DFT results

[revTPSS] Bi2SbAs5Te6 (space group Pm) (remark: doubtful: it includes the strain energy of another functional's geometry): energy of mixing from Bi3As5Te6 and Sb3As5Te6 in the Pm structure = -1.738 meV/atom